Simulation summary

1. Ag2NiPdF6 [P-1]: r2SCAN+U E_VBM − E_VBM(opposite spin) 0.00 eV, energy of the other spin channel's band edge above the conduction band minimum 0.07 eV
2. EuI2 [P21/c]: r2SCAN+rVV10 average Bader charge of Eu 1.48 e, average Bader charge of I -0.74 e